At the PBEsol + non-self-consistent spin-orbit coupling on rescaled r2SCAN geometries level, a freestanding 0.69-nm-thick (110)-oriented thin film of PtAl intermetallic in P2₁3, no. 198 (12 atomic planes, both surfaces ending in Al 0.65 Å above the adjacent Al/Pt plane as cut, [001] transport direction, at 300 K) (remark: not checked against measurements) shows a ballistic Landauer conductance per width of 4.53 G₀/nm, a ballistic Landauer conductance per cross-sectional area G/A of 0.510 ×10¹⁵ S/m², a ratio of ballistic conductance per cross-sectional area to that of the bulk of 2.58 and a (σ/τ)/(σ/τ)_bulk at equal constant τ of 1.96.

At the PBEsol + non-self-consistent spin-orbit coupling on rescaled r2SCAN geometries level, a freestanding 4.04-nm-thick (110)-oriented thin film of W in Im3̄m, no. 229 (18-monolayer film, J ∥ [001], 300 K) (remark: not checked against measurements) shows a ballistic Landauer conductance per width of 48.5 G₀/nm, a ballistic Landauer conductance per cross-sectional area G/A of 0.936 ×10¹⁵ S/m², a ratio of ballistic conductance per cross-sectional area to that of the bulk of 1.05 and a (σ/τ)/(σ/τ)_bulk at equal constant τ of 0.953.

According to PBEsol + non-self-consistent spin-orbit coupling on rescaled r2SCAN geometries, a freestanding 0.96-nm-thick (100)-oriented thin film of Ir in Fm3̄m, no. 225 (5-monolayer film, J ∥ [001], 300 K) (remark: not checked against measurements) has a ballistic Landauer conductance per unit width at μ − EF = -0.2 eV of 20.3 G₀/nm, a ballistic Landauer conductance per unit width at μ − EF = -0.1 eV of 19.2 G₀/nm, a ballistic Landauer conductance per unit width at μ − EF = +0.1 eV of 18.9 G₀/nm and a ballistic Landauer conductance per unit width at μ − EF = +0.2 eV of 18.3 G₀/nm.

At the r²SCAN level, a freestanding 1.04-nm-thick (100)-oriented thin film of RuAl intermetallic in Pm3̄m, no. 221 (7 atomic planes, Al termination on each side, ordered O adsorption on the top surface at 5.6 atoms nm⁻², [010] transport at 300 K) (remark: not checked against measurements) shows a ballistic Landauer conductance per width of 8.54 G₀/nm, a ballistic Landauer conductance per cross-sectional area G/A of 0.634 ×10¹⁵ S/m², a ratio of ballistic conductance per cross-sectional area to that of the bulk of 0.500, a (σ/τ)/(σ/τ)_bulk at equal constant τ of 0.455 and a ballistic conductance normalised by that of the bare film for the same transport direction of 0.839.

According to RPBE on rescaled r2SCAN geometries, a free-standing 0.62 nm thick (111) film of Cu in Fm-3m (3 atomic layers, with 9 H atoms/nm² adsorbed in an ordered layer on the top face, 300 K, current along [10-1]) (remark: not checked against measurements) has a ballistic Landauer conductance per width of 5.14 G₀/nm, a ballistic Landauer conductance per cross-sectional area G/A of 0.626 ×10¹⁵ S/m², a ratio of ballistic conductance per cross-sectional area to that of the bulk of 0.560, a (σ/τ)/(σ/τ)_bulk at equal constant τ of 0.407 and a ballistic conductance normalised by that of the bare film for the same transport direction of 0.516.

At the r²SCAN level, a freestanding 0.35-nm-thick (101̄0)-oriented thin film of vanadium silicide (VSi₂) in P6₂22, no. 180 (5-layer slab, Si-terminated on both sides, outermost Si–Si interlayer spacing 0.64 Å before relaxation, transport along [0001] at 300 K) (remark: not checked against measurements; magnetic here, unlike the bulk, perhaps spuriously; functionals differ widely on its moments) shows a ballistic Landauer conductance per unit width at μ − EF = -0.2 eV of 2.98 G₀/nm, a ballistic Landauer conductance per unit width at μ − EF = -0.1 eV of 3.28 G₀/nm, a ballistic Landauer conductance per unit width at μ − EF = +0.1 eV of 3.40 G₀/nm and a ballistic Landauer conductance per unit width at μ − EF = +0.2 eV of 3.17 G₀/nm.

According to RPBE on rescaled r2SCAN geometries, a freestanding 1.08-nm-thick (010)-oriented thin film of platinum silicide (PtSi) in Pnma, no. 62 (6-monolayer film, J ∥ [100], 300 K) (remark: not checked against measurements) has a ballistic Landauer conductance per width of 5.80 G₀/nm, a ballistic Landauer conductance per cross-sectional area G/A of 0.410 ×10¹⁵ S/m², a ratio of ballistic conductance per cross-sectional area to that of the bulk of 0.945 and a (σ/τ)/(σ/τ)_bulk at equal constant τ of 0.601.

At the r2SCAN on rescaled PBEsol geometries level, a freestanding 2.94-nm-thick (111)-oriented thin film of Pt in Fm3̄m, no. 225 (13-monolayer film, J ∥ [101̄], 300 K) (remark: not checked against measurements) shows a ballistic Landauer conductance per unit width at μ − EF = -0.2 eV of 70.2 G₀/nm, a ballistic Landauer conductance per unit width at μ − EF = -0.1 eV of 72.4 G₀/nm, a ballistic Landauer conductance per unit width at μ − EF = +0.1 eV of 57.8 G₀/nm and a ballistic Landauer conductance per unit width at μ − EF = +0.2 eV of 50.2 G₀/nm.

At the PBEsol on rescaled r2SCAN geometries level, a freestanding 0.66-nm-thick (111)-oriented thin film of Rh in Fm3̄m, no. 225 (3 atomic planes, ordered array of 8 Cl adatoms per nm² on the upper surface, at 300 K, current flow in the [101̄] direction) (remark: not checked against measurements; the adsorbed atoms are so close that they probably repel and overlap) shows a ballistic Landauer conductance per unit width at μ − EF = -0.2 eV of 14.4 G₀/nm, a ballistic Landauer conductance per unit width at μ − EF = -0.1 eV of 14.5 G₀/nm, a ballistic Landauer conductance per unit width at μ − EF = +0.1 eV of 13.1 G₀/nm and a ballistic Landauer conductance per unit width at μ − EF = +0.2 eV of 13.4 G₀/nm.

At the PBEsol on rescaled r2SCAN geometries level, a freestanding 0.45-nm-thick (112)-oriented thin film of niobium arsenide (NbAs) in I4₁md, no. 109 (4-atomic-layer slab, asymmetrically terminated, topmost layer Nb, 300 K, J ∥ [111̄]) (remark: not checked against measurements) shows a ballistic Landauer conductance per unit width at μ − EF = -0.2 eV of 3.13 G₀/nm, a ballistic Landauer conductance per unit width at μ − EF = -0.1 eV of 1.54 G₀/nm, a ballistic Landauer conductance per unit width at μ − EF = +0.1 eV of 1.05 G₀/nm and a ballistic Landauer conductance per unit width at μ − EF = +0.2 eV of 2.09 G₀/nm.

At the r²SCAN level, a freestanding 0.57-nm-thick (110)-oriented thin film of CuAl₂ intermetallic in I4/mcm, no. 140 (ordered oxygen adsorption at 4.9 atoms/nm² on the upper face of a slab of 5 atomic planes, each side ending in Al initially 1.35 Å from the Al plane beneath, conduction along [11̄1̄] at 300 K) (remark: not checked against measurements) shows a ballistic Landauer conductance per unit width at μ − EF = -0.2 eV of 1.76 G₀/nm, a ballistic Landauer conductance per unit width at μ − EF = -0.1 eV of 1.89 G₀/nm, a ballistic Landauer conductance per unit width at μ − EF = +0.1 eV of 3.57 G₀/nm and a ballistic Landauer conductance per unit width at μ − EF = +0.2 eV of 4.27 G₀/nm.

At the PBEsol on rescaled r2SCAN geometries level, a freestanding 0.8-nm-thick (100)-oriented thin film of Al in Fm3̄m, no. 225 (4-monolayer film, J ∥ [001], 300 K) (remark: not checked against measurements) shows a ballistic Landauer conductance per width of 16.4 G₀/nm, a ballistic Landauer conductance per cross-sectional area G/A of 1.58 ×10¹⁵ S/m², a ratio of ballistic conductance per cross-sectional area to that of the bulk of 1.02 and a (σ/τ)/(σ/τ)_bulk at equal constant τ of 0.970.

At the PBEsol on rescaled r2SCAN geometries level, a freestanding 1.11-nm-thick (0001)-oriented thin film of molybdenum phosphide (MoP) in P6̄m2, no. 187 (7 atomic planes, Mo termination on each side, ordered O adsorption on the top surface at 5.5 atoms nm⁻², [112̄0] transport at 300 K) (remark: not checked against measurements) shows a ballistic Landauer conductance per width of 7.67 G₀/nm, a ballistic Landauer conductance per cross-sectional area G/A of 0.538 ×10¹⁵ S/m², a ratio of ballistic conductance per cross-sectional area to that of the bulk of 0.856, a (σ/τ)/(σ/τ)_bulk at equal constant τ of 0.373 and a ballistic conductance normalised by that of the bare film for the same transport direction of 0.789.

At the PBEsol on rescaled r2SCAN geometries level, a free-standing 0.45 nm thick (100) film of IrAl in Pm-3m (3 atomic layers, both faces Al-terminated, 300 K, current along [011]) (remark: not checked against measurements) shows a ballistic Landauer conductance per unit width at μ − EF = -0.2 eV of 4.12 G₀/nm, a ballistic Landauer conductance per unit width at μ − EF = -0.1 eV of 4.53 G₀/nm, a ballistic Landauer conductance per unit width at μ − EF = +0.1 eV of 5.86 G₀/nm and a ballistic Landauer conductance per unit width at μ − EF = +0.2 eV of 6.14 G₀/nm.

According to PBEsol on rescaled r2SCAN geometries, a freestanding 0.78-nm-thick (001)-oriented thin film of molybdenum silicide (MoSi₂) in I4/mmm, no. 139 (6 atomic layers, Si termination top and bottom, bulk-truncated d12(Si–Mo) = 1.29 Å, ordered N adatoms (9.7 nm⁻²) on the top face only, 300 K, I ∥ [110]) (remark: not checked against measurements) has a ballistic Landauer conductance per width of 6.29 G₀/nm, a ballistic Landauer conductance per cross-sectional area G/A of 0.625 ×10¹⁵ S/m², a ratio of ballistic conductance per cross-sectional area to that of the bulk of 5.13 and a (σ/τ)/(σ/τ)_bulk at equal constant τ of 3.26.

At the PBEsol on rescaled r2SCAN geometries level, a freestanding 1.78-nm-thick (110)-oriented thin film of Mo in Im3̄m, no. 229 (8 atomic planes, ordered array of 7.1 H adatoms per nm² on the upper surface, at 300 K, current flow in the [11̄1̄] direction) (remark: not checked against measurements) shows a ballistic Landauer conductance per width of 28.5 G₀/nm, a ballistic Landauer conductance per cross-sectional area G/A of 1.25 ×10¹⁵ S/m², a ratio of ballistic conductance per cross-sectional area to that of the bulk of 0.965, a (σ/τ)/(σ/τ)_bulk at equal constant τ of 0.718 and a ballistic conductance normalised by that of the bare film for the same transport direction of 0.902.